Simulation summary

titanium-doped HfO₂, monoclinic P21/c polymorph, 6.25% cation-site doping, coherent with the (111) plane of the polar phase at -1% biaxial strain, in its own most stable orientation, one SQS supercell (Hf₃₀Ti₂O₆₄) | HSE06 on r²SCAN+rVV10 geometries (remark: not checked against measurements; the monoclinic phase is strongly distorted) | ΔE_HOMO relative to the polar Pca2_1 film, aligned at the anions -0.13 eV | conduction band edge relative to that of the polar Pca21 film, with levels aligned at the anions 0.12 eV
diamond cubic Si, boron-vacancy complex, charge 0, spin 1/2, about Cs symmetry, nucleus: Si with 4 Si at 2.34 to 2.38 Å, 5.94 Å from the atom with the most spin, mean of 2 alike | HSE | Voronoi atomic spin population ρ 0.025 electrons | s-orbital spin population in the atom's PAW sphere 0.002 electrons | net p-electron spin within the atom's projector augmented-wave sphere 0.010 electrons
gas-phase reaction Al(CH3O)Cl2 → Al(CH3O)Cl + Cl | optB88-vdW//PBE0-D3(BJ) (remark: not checked against measurements) | 298 K enthalpy of reaction 465.3 kJ mol⁻¹
indium gallium zinc oxide InGaZnO₄ (P2/m, monoclinic), platinum-for-gallium substitution, Ga and Zn ordered in rows, charge +2, spin 1/2, about C1 symmetry, nucleus: Zn with 4 O at 1.94 to 2.10 Å, 3.51 Å from the atom with the most spin | DD-PBE0 on HSE06 geometries (remark: the isotropic part lacks core polarization) | isotropic part of the zinc-67 hyperfine coupling -2.38 MHz | Zn-67 anisotropic HFCC A_dip (A∥ = A_iso + 2A_dip) 1.62 MHz
amorphous SiO2 with 4.1 Si-CH3 per nm², C atom (in C5H2F6O2; bonded to H and 2 C) of reacted hexafluoroacetylacetone (enol) (turned into C6H5F6O2 (with CH3 from the slab, on Si)), coverage 0.69 per nm² | HSE06 ΔSCF on r²SCAN+rVV10 geometries (remark: not checked against measurements; one small patch, and a learned potential made the glass; other products may be lower) | C 1s core-level shift relative to C bonded to H and 2 C in gas-phase Hhfac -1.85 eV
reaction Al(CH3)(Cp)* → Al(Cp)* + CH3* on Al/Rh-terminated RhAl(110) | optB88-vdW//rev-vdW-DF2 (remark: this method puts whole depositions too far uphill) | reaction energy for separately adsorbed reactants and products 0.16 eV
In-Ga-Zn oxide (amorphous, 3:1:1 metal atomic ratio), In atom (bonded to 6 O; 3.81 Å from the defect) at an O vacancy holding one H (charge -1; as H on metal; the missing O was bonded to 2 In and 2 Zn; nearest metals Ga at 1.6 Å, In at 1.6 Å, Zn at 2.1 Å, Ga at 3.2 Å and Zn at 3.4 Å) | HSE06 on r²SCAN geometries (remark: such values missed their lab check, which had only other elements; a learned potential made the glass; it may ionize in a larger cell; metals trap two of the electrons, and in HSE06 such forms are almost never as stable as charge +1) | QCC C_Q for In-115 171 MHz
In/Ta co-substituted rutile TiO₂ (2 In and 2 Ta per 8 f.u., each replacing one Ti), lowest arrangement found, stress-free, space group Ima2, the ideal rutile cell's axes a ≤ b | GGA-PBEsol (remark: not checked against measurements) | lattice parameter a 4.724 angstrom | lattice constant b 4.724 angstrom | lattice parameter c 3.062 angstrom | formula unit volume V_fu 34.15 Å3 | greatest deviation of any interaxial angle from 90° 1.9 degrees
uncovered (111) face of iridium, C atom (in C3H9AlN; bonded to 3 H and N; one of 3 alike) of reacted AlH3(NMe3) (split into C3H9AlN (on Ir) and 3 × H (on Ir)), 0.98 nm⁻² coverage | PBEsol ΔSCF on r²SCAN+rVV10 geometries (remark: not checked against measurements; other products may be lower; the hole is probably overscreened in this small cell; a charge-transfer final state, so the main line may lie higher) | core-level C 1s binding-energy shift (relative to C bonded to 3 H and N in gaseous AlH3(NMe3), after adding the adsorbate-free surface's work function) 1.07 eV
gas-phase reaction Ba(triaz)2 → Ba(triaz) + triaz, triaz: 1,3-diisopropyltriazenido | a collision-limit estimate on ωB97M(2)//PBE0-D3(BJ) (remark: not checked against measurements) | upper bound on log10(k∞/s⁻¹) at 200 °C -21.3 | upper bound on log10(k∞/s⁻¹) at 300 °C -13.7 | upper bound on log10(k∞/s⁻¹) at 400 °C -8.4
m-HfO₂(1̄11), clean surface, reaction Hf* + NbF5(g) → [1 Nb in Hf's place, with 1 F adsorbed]* + HfF4(g) at a top Hf atom (originally bonded to 6 O), lateral cell area of 1.31 nm² | ωB97M-V//r²SCAN+rVV10 (remark: not checked against measurements) | reaction energy ΔE of the surface conversion -0.66 eV
Mg_W in W(100) (site depth 3.1 Å) | r²SCAN+rVV10 on rescaled rev-vdW-DF2 geometries (remark: the same calculation in rev-vdW-DF2 missed its lab check on pure metals) | ΔE_sub (Mg from Mg(s), W to W(s)) 1.31 eV | energy of segregation from the corresponding site 4.6 Å deep to this site (negative if favorable) -0.46 eV
Sc-doped polar orthorhombic ZrO₂ (Pca2₁) with Sc on 6.25% of cation sites and charge-compensating vacancies on 1.56% of O sites, (001) film, in-plane biaxial strain +2%, a single quasi-random Zr₃₀Sc₂O₆₃ configuration, best (lowest) unconstrained path found for reversing P in 32 f.u. | r²SCAN+rVV10 (remark: not checked against measurements; the path passes a structure below both polar states) | polarization reversal barrier 15.4 meV per formula unit
rock-salt MgO with 1 Be for Mg in 16 formula units, (111) film clamped to the lattice of VN, space group Cm, pseudocubic axes a ≤ b ≤ c, single domain at 0 K and fixed strain | GGA-PBEsol (remark: not checked against measurements; r2SCAN+rVV10 misses the rise in permittivity seen in real (Be,Mg)O films) | out-of-plane dielectric constant between fields of ±1 MV/cm 10.5 | P_ind normal to the film (E = 1 MV/cm, stiffer sense) 0.84 μC/cm² | volumetric energy storage density (ESD) at 1 MV/cm across the film thickness in the stiffer bias polarity 0.42 J/cm³
cleavage of CH₃CH(CH₂)NCHCNCCH₂* into CH₃CH(CH₂)NCHCNC* and CH₂* on δ-Ni₂Si(100) terminated by Ni (axis convention b < a < c) | harmonic transition-state theory on RPBE//rev-vdW-DF2 | 200 °C forward rate constant, log10(k/s⁻¹) -3.8 | 300 °C forward rate constant, log10(k/s⁻¹) -0.8 | 400 °C forward rate constant, log10(k/s⁻¹) 1.3 | lg(k_rev/s⁻¹) at 300 °C, site-normalised, unit coverages 2.0
reaction CO* → C* + O* on Al-terminated γ-TiAl(110) | RPBE//rev-vdW-DF2 | reaction barrier measured from the adsorbed reactant 0.51 eV | transition-state energy relative to the gas-phase reactant -0.39 eV